Simulation summary

formula & symmetry & functional & result \\
\hline
AgMg$_2$InSe$_4$ & Cm & r2SCAN+rVV10 & band centre from the valence band top (filled shells, Se 4p) -2.81 eV \\
Cs3Au2Br7 & I4/mmm & r2SCAN+rVV10 & states at the Fermi level per eV per atom of its element (Au 5d) 0.26; states at the Fermi level per eV per atom of its element (Br 4p) 0.13 \\
RbScO$_2$ & P6$_3$/mmc & DFT-r2SCAN & theoretical least direct gap slope with log volume -1.27 eV; hydrostatic bulk modulus 106 GPa \\
Au$_2$Bi$_3$ & C2/c & r2SCAN+rVV10 & colour CIELAB (L*) 89; colour CIELAB (a*) 1; colour CIELAB (b*) 4; colour CIELAB (C*) 4 \\
K6PaO6 & R-3 & DFT-r2SCAN & energy above hull 23 meV/atom; cohesive energy 4.28 eV/atom; density 3.70 g/cm³; formation energy with spin-orbit coupling -2.112 eV/atom \\
Rh$_6$SiB$_3$ & P2$_1$/m & DFT-r2SCAN & nearest neighbours (Rh–B) 2.04 Å; nearest neighbours (Rh–Si) 2.38 Å \\
Hf4GaP & P4/mcc & DFT-r2SCAN & resistivity times mean free path along worst axis 34.6 ×10⁻¹⁶ Ω m² \\
Cd3(AsO4)2 & P21/c & DFT-r2SCAN & hole mass (at 16° from [10−1]) 2.4 m_e; hole mass (at 3° from [101]) 5.6 m_e; hole mass (along b) 14 m_e \\
Tl$_2$MoO$_4$ & C2 & DFT-r2SCAN & electrons per atom (filled shells, O 2p) 4.7; band centre from the valence band top (filled shells, O 2p) -2.38 eV \\
Sr$_2$Pt$_3$Cu & R$\bar{3}$m & DFT-r2SCAN & permittivity at 633 nm (ε1) -1.4; permittivity at 633 nm (ε2) 21 \\
Li4MnCl6F & I-4m2 & r2SCAN+U & hole mass (in the ab plane) 3.7 m_e; hole mass (along c) 1.2 m_e \\
YZrS & P4/nmm & DFT-r2SCAN & nearest neighbours (Zr–S) 2.68 Å; nearest neighbours (Y–S) 2.78 Å \\
ZrFePt2 & P4/mmm & DFT-r2SCAN & colour CIELAB (L*) 80; colour CIELAB (a*) 1; colour CIELAB (b*) -1; colour CIELAB (C*) 1 \\
Mg$_4$Pd$_2$PtAu & R$\bar{3}$m & DFT-r2SCAN & shear modulus 27.0 GPa; Young's modulus 74.9 GPa; Poisson ratio 0.38; density 9.07 g/cm³; hydrostatic bulk modulus 108 GPa; universal anisotropy index 11 \\
CaMgS2 & R-3m & DFT-HSE06 & theoretical band gap 3.80 eV \\
KCu$_2$VS$_4$ & Ama2 & DFT-HSE06 & theoretical band gap 2.11 eV \\